Calculated properties

Co4PdAl5 (P4/mmm), (110) surface, 4.0 Å film
functional: BEEF-vdW
electron work function: 4.9 eV

GaBPSb (P3m1), neutral gallium interstitial (Ga_i), 36-site supercell, all Δμ = 0 relative to the elemental phases
functional: MACE-MPA-0 (machine-learned potential)
E_f: 1.7 eV

ordered Mg0.25Cd0.5Hg0.25Te (P3m1), (11-20) surface, film 4.6 angstroms in thickness
functional: DFT-HSE06
γ_surf: 0.2 J m⁻²

Er (P63/mmc), (10-10) surface, 6.1 Å film
functional: DFT-PBEsol
γ_surf: 0.8 J m⁻²

CsTlZn2Sb2 (P-3m1)
functional: DFT-r2SCAN
orientationally averaged effective hole mass (harmonic average): 0.386 m_0

Au3AgZn4 (R-3m), (11-20) surface, film 11.0 angstroms in thickness
functional: optPBE-vdW
remark: doubtful
DOS within ~0.2 eV of EF: 0.332 states/eV per atom

Ag, substitutional gadolinium dopant (Gd_Ag), 1-in-27 replacement
functional: DFT-r2SCAN
total magnetization of the cell: 7.197 μB
highest spin magnetic moment among all atomic sites: 6.850 μB

MgTi4InC2 (P-6m2), Au substituting for Mg, 1 in 4
functional: BEEF-vdW
substitution energy: -1.0 eV

Fe3PdPtNi2 (P-1)
functional: DFT (LDA)
total magnetic moment per atom: 1.4 Bohr magnetons per atom

ScZr4Co5 (P4/mmm), (101) surface, film 9.2 angstroms in thickness
functional: DFT-r2SCAN
total magnetic moment per atom: 0.5 Bohr magnetons per atom

La8Bi3Te4Se (R-3m)
functional: r²SCAN+SOC
DOS within ~0.4 eV of EF: 0.553 states/eV per atom

Ir2AuSi2 (I4/mmm), (101) surface, film 6.9 angstroms in thickness
functional: DFT-r2SCAN
electron work function: 4.5 eV

ZrW2MoSe7S (Pm)
functional: rev-vdW-DF2
reflectivity at 589 nm: 40.15 %
refractive index at 589 nm: 4.235
refractive index at 193 nm: 1.656
extinction coefficient κ (λ = 193 nm): 2.200

VFe5C2 (P2_1)
functional: SevenNet-0 (machine-learned potential)
Voigt–Reuss–Hill shear modulus: 34.92 GPa
E_VRH: 98.46 GPa
highest zone-center phonon frequency of the computed cell: 561.9 cm⁻¹
energy relative to the composition-weighted average of V3C and Fe3C in their Pnma forms: -36.07 meV/atom
νH: 0.410
speed of sound (longitudinal, polycrystalline): 5.492 km s⁻¹

SrS3, (100)-cut slab, ~13 Å thick
functional: DFT-HSE06
ionization energy: 6.0 eV

Ni2CuAl2 (P3m1)
functional: DFT-PBEsol
DOS within ~0.2 eV of EF: 0.518 states/eV per atom
Voigt–Reuss–Hill shear modulus: 51.69 GPa
E_VRH: 138.8 GPa
elastic constant C11: 224.5 GPa
elastic constant C12: 126.1 GPa
elastic constant C13: 81.81 GPa